DFT results

Crystal & Symmetry & Functional & Result \\
\hline
Ni4GaAl & C2/m & r²SCAN & average Bader charge of Ni -0.57 e; average Bader charge of Ga 0.36 e; average Bader charge of Al 1.94 e \\
tetragonal Al1 Ga1 Te4 Zn1 & No. 82 & r²SCAN+rVV10 & V_zz at the Te nucleus -27.1 ×10²¹ V/m²; Te-site field-gradient asymmetry parameter 0.65 \\
hexagonal Be1 Hf1 Si1 & No. 194 & r²SCAN & atomic volume 14.0 Å^3/atom \\
tetragonal As1 Ca1 Cl3 Eu2 & No. 123 & r²SCAN+rVV10 & As 4p orbital occupancy per atom 4.2; As 4p-band center vs. E_F (occupied states) -2.57 eV; Cl 3p orbital occupancy per atom 5.5; Cl 3p-band center vs. E_F (occupied states) -5.93 eV \\
K3YIr2O9 & P63/mmc & HSE06 & calculated energy gap 2.01 eV \\
monoclinic Ga6 Mg2 Ni1 & No. 12 & r²SCAN & E_form -0.13 eV/atom \\
triclinic O13 Re2 Sb4 & No. 2 & r²SCAN+rVV10 shifted to the HSE06 gap & refractive index at 589 nm in a direction 14° from the a axis 2.18; refractive index at 589 nm for light polarized at 11° to b 2.20; index of refraction at 589 nm almost perpendicular to the ab-plane 2.23 \\
monoclinic Ga2 Pd8 Te1 & No. 12 & r²SCAN & interband contribution to ε_2 at 3 eV 11; interband contribution to ε_2 at 5 eV 5.9 \\
tetragonal Ge2 Ir1 La1 Zn1 & No. 119 & r²SCAN & interband contribution to ε_2 at 3 eV 11; interband contribution to ε_2 at 5 eV 11 \\
orthorhombic Cr1 Ti1 V2 & No. 71 & r²SCAN & E_form 0.05 eV/atom \\
YMnRu & Imma & r²SCAN & volume-normalized absorption cross section of a small nanosphere in water (400–700 nm) 14 μm²/μm³; volume-normalized absorption cross section of a small nanosphere in water (700–1350 nm) 4.5 μm²/μm³ \\
monoclinic Au1 Cu4 & No. 12 & r²SCAN & E_form 0.00 eV/atom \\